Compound  Symmetry  System  Functional  Remark  CBM effective mass [m0]  experiment
hexagonal Mo1 Te4 W1  P6̄m2  -  rev-vdW-DF2  -  0.46  -
monoclinic Al1 In1 Sb2  Cm  (010) in-plane biaxial strain of +1.5%, no out-of-plane cell relaxation  optB88-vdW  doubtful: the gap is so narrow that the bands may be inverted  0.03  -
monoclinic S1 Se1 Sn1  C2/m  uniaxially strained by +0.5% along [010]  PBE+D3(BJ)  doubtful  0.34  -
Mo2 S3 Se1  -  two-dimensional (2D) nanosheet, both in-plane lattice constants changed by +1%  GGA-PBE  -  0.46  -
rhombohedral In1 N2 Y1  R3̄m  -  TPSS  -  0.17  -
tetragonal Al1 O6 Pb2 Ta1  P4/mmm  strained +4.5% in shear between [001] and [110]  GGA-PBEsol  doubtful: the differences between the cells may be largely numerical noise or rounding  0.41  -
rhombohedral Bi2 Hf1 Ni1 O6  R3  -  GGA-PBEsol  -  1.30  -
trigonal Cd1 Hg1 Te3 Zn1  P3m1  -  r²SCAN  -  0.06  -
Sc5In3N8  Pmm2  +1.6% uniaxial strain along [010]  GGA-PBE  -  0.33  -
LaYLu2O6  P4/mmm  -  GGA-PBEsol  -  0.70  -
trigonal Al3 As1 P2  P3m1  -  PBE+D3(BJ)  -  0.33  -
PbZnSe2  P3m1  at 1 GPa  GGA-PBE  -  0.36  -
tetragonal F2 I2 Pb1 Sn1  P4mm  -  DFT-LDA  -  0.34  -
trigonal Al2 As1 P1  P3m1  strained +1.2% in shear between [11̄00] and [0001]  mBJ  doubtful  0.35  -
tetragonal NaNbO₃  P4/mbm  +1% (110) biaxial strain  GGA-PBEsol  doubtful  0.39  -
Na5Cl4Br  R-3m  -2.4% biaxial strain in the (0001) plane  GGA-PBEsol  -  0.37  -
tetragonal Mo1 O6 W1  P4cc  -1% (110) biaxial strain  GGA-PBEsol  doubtful  0.25  -
monoclinic Lu1 O8 Sc1 Ta2  P2  -0.75% (001) biaxial strain  GGA-PBE  doubtful  1.92  -
lonsdaleite Si  -  +4.5% (0001) biaxial strain  rSCAN  doubtful  0.15  unstrained Si (phase not stated): electron mass 0.19 m_e (light electrons (smaller of two masses))
YSc2In3N6  C2/m  +1.5% biaxial strain in the (010) plane, other dimensions held  PW91  -  0.20  -
Bi2 Ge1 Te4  -  two-dimensional (2D) nanosheet, uniaxially strained in-plane by +0.8%, normal to a shortest lattice vector  GLLB-SC  -  0.12  -
MgZnSSe  P3m1  -1% biaxial strain in the (0001) plane  GGA-PBE  -  0.20  -
trigonal As3 Ga5 In1 P3  P3m1  -  r²SCAN  -  0.08  -
monoclinic Ga1 N7 Sc5 Y1  Cm  (001) in-plane biaxial strain of +2.4%, no out-of-plane cell relaxation  GGA-PBEsol  doubtful: the gap is so narrow that the bands may be inverted  0.27  -
CaF2  Fm-3m  -0.5% biaxial strain in the (001) plane  GGA-PBE  -  0.55  -
orthorhombic Br1 Cl1 Cs1 I1 Pb1  Pmmm  -  GGA-PBE  -  0.19  -
PbAl2HfO6  Imm2  -  GGA-PBE  -  1.14  -
orthorhombic O6 Sn1 Sr2 Ti1  Amm2  in the Ba₂TiSnO₆ lattice  r²SCAN  -  0.53  -
orthorhombic Ba2 O6 Sn1 Ti1  Amm2  -  GGA-PBEsol  -  0.41  -
cubic In1 Li1 Lu4 S8  F4̄3m  -  GGA-PBEsol  -  0.24  -
rhombohedral Al1 O3 Y1  R3̄  -  GGA-PBE  doubtful  2.13  -
monoclinic Mg1 O8 W2 Zn1  P2  +3% (001) biaxial strain  GGA-PBE  -  1.45  -